LaPRh in I41md / PBEsol+SOC / density of states within about 0.2 eV of the Fermi level 0.572 states/eV per atom
MnPd3 in Pm-3m, using the MnNi3 cell parameters / revTPSS / density of states within about 0.2 eV of the Fermi level 0.926 states/eV per atom / mean Fermi velocity 3.501 10⁵ m/s / spin polarisation near the Fermi level 42.42 % / largest spin moment on one atom 3.199 μB [experimental value: unstrained MnPd3 (long-period Cu3Au-type superlattice, I4/mmm): ordered moment = 4.1 μB (powder, for Mn, neutron diffraction)]
Al5NiSc3 in P-62m, using the La3NiAl5 cell parameters / r2SCAN-L / density of states within about 0.2 eV of the Fermi level 0.442 states/eV per atom
C16 Zr2Ni in I4/mcm, +2.25% uniaxial strain along [110] / LAK / density of states within about 0.2 eV of the Fermi level 0.871 states/eV per atom
CoRuScZr in P4mm, under biaxial strain of +2.4% in the (100) plane, other dimensions fixed / WC / density of states within about 0.2 eV of the Fermi level 0.451 states/eV per atom / mean Fermi velocity 3.243 10⁵ m/s
AlCaMgZn2 in I-4m2, -1.5% (001) biaxial strain / DFT-LDA / density of states within about 0.2 eV of the Fermi level 0.509 states/eV per atom
Ba2CoGa in R3m, uniaxially strained by -0.5% along [11-20] / r²SCAN / density of states within about 0.2 eV of the Fermi level 1.192 states/eV per atom / energy relative to the unstrained cell 0.024 meV/atom / uniaxial stress, positive in tension -0.059 GPa
HfTaNbIr in F-43m / r²SCAN / density of states within about 0.2 eV of the Fermi level 0.834 states/eV per atom / mean Fermi velocity 3.396 10⁵ m/s